DFT results

DD-PBE0 run on H at an interstitial site in low-density amorphous InGaZnO4, ρ = 5.24 g cm⁻³, Fermi level at the conduction band minimum, against ½H2 (remark: a learned potential made the glass; not checked against measurements) finished: formation energy standard deviation among defect sites, charge +1 = 0.25 eV, standard deviation σ of the site-resolved formation energies at charge -1 (hydridic H only at charge -1) = 0.29 eV